crystal & space group & system & method & remark & result \\
\hline
clean (001) surface of C54-type TiSi₂ & - & H2 adsorbed, surface cell area 1.57 nm² & r2SCAN+rVV10 & the slab has a lower form & shortest H–Ti distance between the molecule and the surface (H in the molecule, Ti in the surface) 2.03 Å; maximum H–H bond extension Δr/r_0 in the molecule on adsorption 6 %; net Bader charge of the adsorbed molecule -0.09 e \\
a-SiO₂ with an OH site density of 4.1 sites/nm² & - & reaction Ru(chd)(CO)3 → Ru(chd)(CO)2* + CO (Ru(chd)(CO)3 = tricarbonyl(1,3-cyclohexadiene)ruthenium) at a full inhibitor layer of butylphosphonic acid (bound by BuPO3H2 + OH* → PC4H10O3* + H2O; 3.4 per nm²), surface cell area 1.45 nm² & ωB97M-V//r2SCAN+rVV10 & not checked against measurements; from a constrained structure, not a true saddle; one patch of a glass that a learned potential made; the slab has a lower form & ΔE_TS (vs. separated reactants) 3.31 eV; energy barrier with respect to the adsorbed state 4.14 eV; change in transition-state energy on inhibition, inhibited minus uninhibited, most favourable site on each surface 2.72 eV \\
bare TiN(100) surface & - & full inhibitor layer of butanal (bound by butanal → C4H7O* + ½ H2), 1.78 nm² slab cell, inhibitor loading 5.6 molecules/nm² & r2SCAN+rVV10 & this method missed its lab check on layers' densities and losses & mean reaction energy, ΔE_rxn, per molecule -1.36 eV; adsorption reaction energy of the weakest-bound molecule in the layer (negative = exothermic) -1.07 eV \\
bare m-HfO₂(001) in a rearranged geometry after 1:2 exchange of oxygen for bromine at 2.8 O sites/nm² & - & 1.05 nm² supercell & RPBE//r2SCAN+rVV10 & a rebuilt layer, which a real surface needn't reach & ΔV_vac relative to the unmodified surface, referenced to the bulk-like potential in the slab interior 0.13 eV \\
Mo₅Si₃ (molybdenum silicide) & I4/mcm & Cl incorporated on the Si sublattice, Wyckoff position 4a of Si & RPBE + defect scattering theory & not checked against measurements; may not be converged with the cell's size; another form has nearly the same energy & orientationally averaged specific residual resistivity (dilute limit) 15.3 μΩ cm per at.% \\
Rh & Fm-3m & Ta on Rh's site at the 1/2⟨110⟩ edge dislocation, Burgers vector 1/2⟨110⟩, line along ⟨112⟩, glide plane (111), one defect per 9.3 Å of line & DFT-PBEsol & the same calculation in r2SCAN missed its lab check in other metals & dislocation binding energy E_b (E_b > 0 means attraction) 0.48 eV \\
P21/c-Hf₀.₅Zr₀.₅O₂ & - & lattice-matched to the polar phase's (011) plane under +2% biaxial strain, own minimum-energy orientation, cation disorder from a single Hf₁₆Zr₁₆O₆₄ SQS & HSE06 on r2SCAN+rVV10 geometries & not checked against measurements & calculated band gap 5.65 eV \\
a shorted capacitor of polar (Pca21) Hf0.5Zr0.5O2 (001) between IrAl(110) electrodes & - & 8 cation planes thick, ordered alloy, CsCl-type IrAl strained to fit the film, abrupt single-domain model, polarization counted from cubic fluorite & LDA on r2SCAN+rVV10 geometries & not checked against measurements & internal electric field along the film normal (positive along the polarization) 0.0 MV/cm \\
bare amorphous InGaZnO4 & - & F atom (bonded to C; F-C 1.35 Å; one of 5 alike) of intact adsorbed hexafluorobutadiene, coverage 0.86 per nm² & r2SCAN ΔSCF on r2SCAN+rVV10 geometries & its lab check passed, but had no case like this; one small patch, and a learned potential made the glass; a bond of the surface opens & E_B(F 1s) (adsorbate-free surface E_vac = 0, calibrated to one experimental line) 692.49 eV \\
otherwise H-terminated Ge(110) & - & band of the Ge-H stretch of GeH bonded to three Ge (3 modes per cell) at the reacting site after the step Si2H6(g) → Si2H5* + H* (at two bonded surface atoms (bare Ge and bare Ge)), 1.4 nm² surface cell & r2SCAN+rVV10 & the product may have lower forms & harmonic wavenumber of the lowest mode in the band 2040 cm-1; highest harmonic frequency in the band 2067 cm-1 \\
Ti at the Σ13 (510)[001] symmetric tilt grain boundary in bcc Mo & - & substitutional at a Mo site 1.6 Å from the GB plane, one solute per 0.76 nm² & DFT-r2SCAN & this method missed its lab check & solute binding energy relative to a substitutional site in bulk Mo, negative if bound 0.11 eV \\
H₂PO₄⁻-assisted hydrolysis of the Si–N bond in Si(NH₂)₃-N(SiH₃)₂ (a silicon nitride cluster model) in aqueous solution & - & 1 M etchant, 3 more waters treated explicitly, associative channel & ωB97M-V/SMD//B3LYP-D4 & this method missed its lab check; the change with temperature is unreliable; probably overstates the barrier, as another protonated group would leave first; a lower path may exist; ωB97M-V's Si-N barriers are far below those from measured etch rates & ΔG‡ at 80 °C (maximum rise in G from the reactants or any prior on- or off-path minimum) 122.3 kJ mol⁻¹; log10 of the pseudo-first-order Eyring rate constant per bond in s⁻¹ at 80 °C and 1 mol/L etchant -5.2; ΔG‡ at 160 °C (maximum rise in G from the reactants or any prior on- or off-path minimum) 120.7 kJ mol⁻¹; log10 of the pseudo-first-order Eyring rate constant per bond in s⁻¹ at 160 °C and 1 mol/L etchant -1.6 \\
B2H6 adsorbed on Ru(0001), with a quarter layer of O in hcp hollows (2×2) & - & coverage 0.99 per nm², intact & r2SCAN+rVV10 & at best metastable, as a reacted form is lower in r2SCAN+rVV10 & surface preparation energy (distortion to the adsorption geometry) 0.04 eV; adsorbate strain energy (distortion/interaction analysis) 0.19 eV; interaction energy of adsorbate and substrate frozen in their adsorbed geometries -1.10 eV; nonlocal vdW term of the adsorption energy -0.31 eV \\
aqueous oxidation of the Si-H bond of Si(SiH3)(NH2)(OH)-H (a cluster model of silicon with nitrogen) by H2O2 & - & multistep oxidation in 1 M etchant with 3 extra explicit solvent waters & ωB97M-V/SMD//B3LYP-D4 & this method missed its lab check & ΔG of the reactant complex vs. separated reactants (25 °C) 33.5 kJ mol⁻¹; G_rel of the Si–O bond-forming, H-transfer transition state TS1 (25 °C, zero at separated reactants) 59.8 kJ mol⁻¹; G_rel of the 1st intermediate (adduct, T = 25 °C, referenced to separated reactants) 55.8 kJ mol⁻¹; free energy of the second transition state (3 hydrogen transfers) with respect to the isolated reactants at 25 °C 63.2 kJ mol⁻¹; Gibbs free energy of the second intermediate (adduct) relative to the separated reactants at 25 °C -13.4 kJ mol⁻¹; free energy of the product complex with respect to the isolated reactants at 25 °C -429.2 kJ mol⁻¹ \\
bare Cu(111) & - & reaction HfCp(NMe2)3 → C11H22HfN3* + H* (by C-H scission; HfCp(NMe2)3 = (cyclopentadienyl)tris(dimethylamido)hafnium) at a full inhibitor layer of ethanol (bound by EtOH → C2H5O* + ½ H2; 4.7 per nm²), less one molecule per cell,, 1.48 nm² cell, gas at 10 Pa & transition-state theory on rev-vdW-DF2//r2SCAN+rVV10 & not checked against measurements; assumes that the H is carried off; the inhibitors move aside, over an unknown barrier; with estimated vibrations & log10(net TOF / s⁻¹) at 150 °C, without competing reactions -9.0; log10(net TOF / s⁻¹) at 250 °C, without competing reactions -7.8; log10(net TOF / s⁻¹) at 350 °C, without competing reactions -6.9 \\
gaseous Sb(SH)2 & - & name: bis(sulfanyl)antimony & ωB97M-V without VV10//ωB97X-D3(BJ) & - & permanent electric dipole moment 2.16 D \\
elementary step CH₂N* → HCN* + H* on the Ru/Si-terminated (110) surface of RuSi in the CsCl structure type & - & - & rev-vdW-DF2 & this method missed its lab check & activation energy from the adsorbed reactant 1.48 eV \\
fragmentation pathway [RuCl(CO)₃]⁺ → Ru(CO)₃ + [Cl]⁺ (gas phase) & - & - & ωB97M-V//ωB97X-D3(BJ) & not checked against measurements & ΔE of dissociation at 0 K 8.59 eV \\
O at the symmetric Σ7 [1̄11] tilt grain boundary on the (321) plane in bcc W & - & area per solute atom of 0.94 nm² & RPBE & the same calculation in r2SCAN missed its lab check & segregation energy from interstitial solution in bulk tungsten to the energetically most favourable site (negative if bound) -2.84 eV \\
second intermediate in the aqueous cleavage of the Ge-Ge bond of Ge(GeH3)(OH)2-GeH3 (a cluster model of germanium) by F⁻ with NH4⁺ & - & 3 further explicit waters, etchant at 1 mol/L, its parts already together, associative path; at this point: with the bond broken and a new group on the center & B3LYP-D4/C-PCM & - & Ge-Ge bond distance (bond to the leaving group) 4.197 Å; Ge-F bond length (entering group) 1.798 Å; ∠(new ligand–central atom–leaving group) 125 degrees \\
Na-for-W substitution in amorphous WN & - & site-averaged & PBEsol on r2SCAN geometries & not checked against measurements; a learned potential made the glass & E_sub (vs. bulk Na and bulk W) 0.69 eV \\
AlN (aluminum nitride) & - & Mg incorporated on the Al sublattice, charge 0, spin 1/2, about C3v symmetry, nucleus: N with 3 Al at 1.84 to 1.88 Å and 1 Mg at 1.99 Å, 3.33 Å from the atom with the most spin, mean of 3 alike & r2SCAN on HSE06 geometries & - & Voronoi atomic spin population ρ 0.046 electrons \\
wurtzite AlN co-doped with Ca (8.33% of cation sites) and Si (8.33% of cation sites) & - & (0001)-oriented film at -1% epitaxial strain, biaxial, one Al₄₀Ca₄Si₄N₄₈ special quasirandom structure, uniform switching through the hexagonal layered (h-BN-type) phase & DFT-r2SCAN & the same calculation in r2SCAN+rVV10 missed its lab check; real films switch at far lower fields & intrinsic coercive field from max. dE/dP along the path, forward switching 44.3 MV/cm; backward intrinsic coercive field (maximum-slope estimate from the switching path) 45.0 MV/cm \\
cubic diamond (C) & - & Zn at an interstitial site, charge state +2, free-carrier scattering neglected, defect concentration 1 × 10²⁰ cm⁻³ & HSE06 (partly with r2SCAN force constants) + T-matrix and Boltzmann transport & the same calculation in r2SCAN missed its lab check on dopants that give free carriers; from a small supercell, whose images affect the defect strongly & average phonon-defect relaxation rate 1/τ at 4 THz, force-constant change only 10 ns⁻¹; average phonon-defect relaxation rate 1/τ at 6 THz, force-constant change only 100 ns⁻¹; average phonon-defect relaxation rate 1/τ at 8 THz, force-constant change only 660 ns⁻¹; average phonon-defect relaxation rate 1/τ at 12 THz, force-constant change only 300 ns⁻¹; average phonon-defect relaxation rate 1/τ at 16 THz, force-constant change only 250 ns⁻¹; average phonon-defect relaxation rate 1/τ at 24 THz, force-constant change only 250 ns⁻¹ \\